Computed values

We ran Boltzmann equation in the hybrid HSE06, with Ta's mass set to 92.9 on NaTaO2 (P63/mmc) (temperature: 300, mass of: Ta, mass: 92.9) and found that its proportion of lattice thermal conductivity due to interband phonon tunnelling at 300 K (Boltzmann transport, HSE06, modified mass for one element) is 0.36 %, its Γ_4ph/Γ_total of heat-carrying modes (300 K, BTE, HSE06, modified mass for one element) is 8.0 %, its 50% heat accumulation mean free path Λ50 at 300 K from the Boltzmann transport equation (HSE06, mass substitution on one element) is 47.6 nm, its lattice thermal conductivity along the a axis at 300 K from the Boltzmann transport equation using HSE06, with the mass of one element altered is 47.62 W/(m·K), its b-axis lattice thermal conductivity κ_lat at 300 K with mass substitution on one element (HSE06, phonon BTE) is 47.62 W/(m·K) and its c-axis κL at 300 K (HSE06, phonon BTE, one element's mass modified) is 8.65 W/(m·K).